First-principles data

Ta5Al3 [Fmmm], neutral vacancy on the aluminum sublattice (9-fold site), 32 atoms per supercell by v2-sregTM => density of states N(E) averaged over approximately E_F ± 0.4 eV 0.553 states/eV per atom
BaPdSn3 [I4mm] by BEEF-vdW => density of states N(E) averaged over approximately E_F ± 0.4 eV 0.358 states/eV per atom
ZrWAg [P4/nmm] by HSE06 => density of states N(E) averaged over approximately E_F ± 0.4 eV 0.492 states/eV per atom
ZrTi3Au4 [P4mm], hafnium replacing zirconium, 1 in every 4 substituted by r²SCAN => density of states N(E) averaged over approximately E_F ± 0.4 eV 0.539 states/eV per atom
Sr2AuAg3Al4 [P-4m2], neutral vacancy on the aluminum sublattice (site 2 of 3), 30 atoms per supercell by r²SCAN => density of states N(E) averaged over approximately E_F ± 0.4 eV 0.474 states/eV per atom
copper germanium sulfide (Cu2GeS3) [Imm2], tellurium replacing sulfur (next to 2 Cu and 2 Ge), 1 in every 15 substituted by HSE06 => density of states N(E) averaged over approximately E_F ± 0.4 eV 0.010 states/eV per atom
Co2NiRu5Ge2Si6 [P1] by r²SCAN => density of states N(E) averaged over approximately E_F ± 0.4 eV 0.498 states/eV per atom, alloy formation enthalpy from the R3 parent compounds CoNi3GeSi3 and CoRu3GeSi3 -2.694 meV/atom
NbCo2Cu [Fm-3m], gold replacing copper, 1 in every 8 substituted by r²SCAN => density of states N(E) averaged over approximately E_F ± 0.4 eV 0.522 states/eV per atom